DFT results

Compound; Symmetry; Method; Result
triclinic La₂Cu₂O₅; P-1; r2SCAN+U; "mean atoms-in-molecules (AIM) basin volume for La 17.6 Å^3; mean atoms-in-molecules (AIM) basin volume for Cu 9.8 Å^3; mean atoms-in-molecules (AIM) basin volume for O 12.4 Å^3"
orthorhombic Cs₂LiScBi₂; Ibam; r2SCAN+rVV10; "mean atoms-in-molecules (AIM) basin volume for Cs 42.8 Å^3; mean atoms-in-molecules (AIM) basin volume for Li 4.6 Å^3; mean atoms-in-molecules (AIM) basin volume for Sc 14.6 Å^3; mean atoms-in-molecules (AIM) basin volume for Bi 61.8 Å^3"
rhombohedral NiCu₆Au₁₂; R-3; r2SCAN meta-GGA; "mean atoms-in-molecules (AIM) basin volume for Ni 11.5 Å^3; mean atoms-in-molecules (AIM) basin volume for Cu 11.4 Å^3; mean atoms-in-molecules (AIM) basin volume for Au 17.7 Å^3"
C20H16Cl2N2O4Zn2; P-1; r2SCAN+rVV10; "mean atoms-in-molecules (AIM) basin volume for N 13.1 Å^3; mean atoms-in-molecules (AIM) basin volume for H 6.3 Å^3; mean atoms-in-molecules (AIM) basin volume for Zn 11.0 Å^3; mean atoms-in-molecules (AIM) basin volume for C 9.5 Å^3; mean atoms-in-molecules (AIM) basin volume for O 15.9 Å^3; mean atoms-in-molecules (AIM) basin volume for Cl 35.5 Å^3"
tetragonal Ni₅ZnAl₂; I4/mmm; r2SCAN meta-GGA; "mean atoms-in-molecules (AIM) basin volume for Ni 13.7 Å^3; mean atoms-in-molecules (AIM) basin volume for Zn 11.0 Å^3; mean atoms-in-molecules (AIM) basin volume for Al 5.4 Å^3"
Sr2MgIr4Sb3; P-4m2; r2SCAN meta-GGA; "mean atoms-in-molecules (AIM) basin volume for Sr 18.0 Å^3; mean atoms-in-molecules (AIM) basin volume for Mg 6.0 Å^3; mean atoms-in-molecules (AIM) basin volume for Ir 26.6 Å^3; mean atoms-in-molecules (AIM) basin volume for Sb 22.0 Å^3"
monoclinic Ag₆Ga₂Sn; C2/c; r2SCAN meta-GGA; "mean atoms-in-molecules (AIM) basin volume for Ag 18.2 Å^3; mean atoms-in-molecules (AIM) basin volume for Ga 16.1 Å^3; mean atoms-in-molecules (AIM) basin volume for Sn 23.9 Å^3"
antiperovskite manganese copper nitride; -; r2SCAN meta-GGA; "mean atoms-in-molecules (AIM) basin volume for Mn 11.6 Å^3; mean atoms-in-molecules (AIM) basin volume for Cu 16.7 Å^3; mean atoms-in-molecules (AIM) basin volume for N 9.6 Å^3"
monoclinic EuCr(PO₄)₂; C2/c; r2SCAN+U; "mean atoms-in-molecules (AIM) basin volume for Eu 16.0 Å^3; mean atoms-in-molecules (AIM) basin volume for Cr 7.4 Å^3; mean atoms-in-molecules (AIM) basin volume for P 2.8 Å^3; mean atoms-in-molecules (AIM) basin volume for O 14.3 Å^3"
orthorhombic BaPdSb₃; Cmcm; r2SCAN+rVV10; "mean atoms-in-molecules (AIM) basin volume for Ba 27.6 Å^3; mean atoms-in-molecules (AIM) basin volume for Pd 22.9 Å^3; mean atoms-in-molecules (AIM) basin volume for Sb 29.9 Å^3"
monoclinic BaSr₃In; P2₁/c; r2SCAN meta-GGA; "mean atoms-in-molecules (AIM) basin volume for Ba 40.9 Å^3; mean atoms-in-molecules (AIM) basin volume for Sr 44.8 Å^3; mean atoms-in-molecules (AIM) basin volume for In 72.5 Å^3"
rhombohedral La₃P₂; R-3m; r2SCAN+rVV10; "mean atoms-in-molecules (AIM) basin volume for La 30.9 Å^3; mean atoms-in-molecules (AIM) basin volume for P 32.3 Å^3"
monoclinic divanadium trisulfate (V₂(SO₄)₃); C2/c; r2SCAN+U; "mean atoms-in-molecules (AIM) basin volume for V 8.2 Å^3; mean atoms-in-molecules (AIM) basin volume for S 3.5 Å^3; mean atoms-in-molecules (AIM) basin volume for O 14.3 Å^3"
orthorhombic Y₃In₁₁; Immm; r2SCAN meta-GGA; "mean atoms-in-molecules (AIM) basin volume for Y 19.5 Å^3; mean atoms-in-molecules (AIM) basin volume for In 27.6 Å^3"
orthorhombic Mg₈AuZn₂; Immm; r2SCAN meta-GGA; "mean atoms-in-molecules (AIM) basin volume for Mg 7.9 Å^3; mean atoms-in-molecules (AIM) basin volume for Au 55.7 Å^3; mean atoms-in-molecules (AIM) basin volume for Zn 47.7 Å^3"
RhAg8; I4/mmm; r2SCAN meta-GGA; "mean atoms-in-molecules (AIM) basin volume for Rh 17.6 Å^3; mean atoms-in-molecules (AIM) basin volume for Ag 16.7 Å^3"